Calculated properties

CdCl2, sheet, two layers, turned 180°, Cl over Cl; DFT (LDA); electron affinity: 4.3 eV
BiSbSe2Te, 2D sheet; rVV10; electron affinity: 5.0 eV
BiSbTe3, 2D sheet; PBE+D3(BJ); valence band maximum below the vacuum level: 5.1 eV
ordered In0.5Ga0.5S0.5Se0.5, 2D sheet, bilayer, 0° twist, S atop Se; PET-MAD-S 1.6+D3(BJ) (machine-learned potential); interlayer binding energy Eb of the two sheets: 0.166 J m-2